PBE predicts that TiV2NbO8 (Pmmm) (+0.8% uniaxial strain along [100]) has a calculated VBM–CBM gap of 0.00 eV.
r²SCAN gives gallium aluminum antimonide (Ga₂AlSb₃) (C2/m, No. 12) (biaxial ε∥ = -2%, (001) plane) a V/N of 22.7 Å³/atom.
Buckingham (force field) predicts that titanium dioxide-II (Pbcn, No. 60) (uniaxially strained by +1% along [001], zero transverse strain) has a lowest Γ-point phonon frequency excluding acoustic modes (imaginary reported as negative) of 223.4 cm-1.
PBE+D3(BJ) gives Se (P3121) (+4.5% biaxial strain in the (0001) plane) a strain energy of 7.483 meV/atom and an average in-plane stress (tensile positive) of 1.030 GPa.